Calculated properties

Formula  Case  Method  Remark  Result
amorphous HfO2 surface with an OH density of 6.7 nm⁻²  reaction GaCl3 → GaCl2* + Cl* at a full inhibitor layer of aniline (bound by aniline + OH* → C6H6N* + H2O; 4.2 per nm²), less one molecule per cell,, cell footprint 1.19 nm², gas pressure set to 10 Pa  transition-state theory on optB88-vdW//r²SCAN+rVV10  not checked against measurements; one patch of a glass that a learned potential made; with estimated vibrations  log10 of the rate constant of the reaction from the adsorbed state in s⁻¹ (250 °C) 7.0
bare Cu(100)  reaction MoCl5 → MoCl4* + Cl* at a full inhibitor layer of (dimethylamino)trimethylsilane (bound by SiMe3(NMe2) → SiC5H14N* + ½ H2; 2.0 per nm²), 1.01 nm² cell, gas at 10 Pa  transition-state theory on rev-vdW-DF2//r²SCAN+rVV10  not checked against measurements; an unconfirmed saddle; the adsorbed precursor is ionized, so this holds only at about one per cell; with estimated vibrations  log10 of the rate constant of the reaction from the adsorbed state in s⁻¹ (400 °C) 12.4